amorphous Si0.4N0.4O0.2, N-site Se (Se_N), avg. over sites / HSE06 hybrid DFT (remark: this method missed its lab check in oxides; a learned potential made the glass) / vertical charge transition level above the VBM, charge 0 to -1: 3.25 eV / Ec − E_vert(0→-1): 1.33 eV
amorphous Si0.3333O0.6667, Si-site Rh (Rh_Si), avg. over sites / HSE06 hybrid DFT (remark: this method missed its lab check; a learned potential made the glass; HSE06 spreads holes too much in silica) / vertical charge transition level above the VBM, charge +1 to 0: 2.75 eV / Ec − E_vert(+1→0): 4.74 eV / vertical charge transition level above the VBM, charge 0 to +1: 0.27 eV / Ec − E_vert(0→+1): 7.22 eV / vertical charge transition level above the VBM, charge 0 to -1: 4.77 eV / Ec − E_vert(0→-1): 2.73 eV
amorphous Hf0.1667Si0.1667O0.6667, B at an interstitial site (B_i), avg. over sites / HSE06 hybrid DFT (remark: this method missed its lab check; a learned potential made the glass) / vertical charge transition level above the VBM, charge +2 to +3: 1.25 eV / Ec − E_vert(+2→+3): 4.67 eV